{"formula": "HgTiO3", "sg": "R-3c", "xc": "r2SCAN", "incompressibility [GPa]": 205}
{"formula": "SnNb2O6", "sg": "C2/c, no. 15", "xc": "r2SCAN+rVV10", "incompressibility [GPa]": 114}
{"formula": "Li2Ni2Mo3O12", "sg": "P-1, no. 2", "xc": "r2SCAN+U", "incompressibility [GPa]": 75}
{"formula": "PbO2", "sg": "Pbca, no. 61", "lab value": "PbO2 (rutile type, P42/mnm): bulk modulus = 175 GPa", "xc": "r2SCAN", "incompressibility [GPa]": 105}